hexagonal SnSSe in P6_3mc, nanosheet, 3 layers | PBEsol+D3(BJ) (remark: doubtful) | ionization energy 6.29 eV
orthorhombic ordered Ge0.5Si0.5O2 in C222_1, (110) facet, 15.2 Å film | LDA | ionization energy 8.56 eV
Sb2Se2Te, nanosheet, under +1.5% of biaxial strain in its plane | HSE03 (remark: doubtful) | ionization energy 5.39 eV
orthorhombic LiGaS2, (100) facet, 6.5 Å film | PBE+D3(BJ) | ionization energy 6.02 eV
Ge6TeS5, nanosheet | PW91 | ionization energy 4.57 eV
Mg2STe in Cm, (010) surface, 10.8 Å film | GGA-PBE | ionization energy 5.60 eV
SnPtS2Se2 in Pm, sheet, 2 layers | r2SCAN+rVV10 (remark: doubtful) | ionization energy 5.57 eV
RbLuSe2 in R-3m, (11-20) surface, 6.2 Å film | GGA-PBE | ionization energy 4.03 eV
rhombohedral KInS2 in R-3m, (11-20) facet, 5.9 Å film | GGA-PBE | ionization energy 4.57 eV
R8 Ge, (11-20) facet, 12.5 Å film, hydrogen-capped | GGA-PBE | ionization energy 4.37 eV
trigonal ordered HgS0.5Se0.5 in P3m1, (11-20) facet, 8.7 Å film | GGA-PBEsol | ionization energy 5.66 eV
orthorhombic tridymite (SiO2) in C222_1, (110) facet, 13.1 Å film | GGA-PBEsol | ionization energy 6.97 eV [measured: SiO2 (amorphous): ionisation energy = 9.4 eV]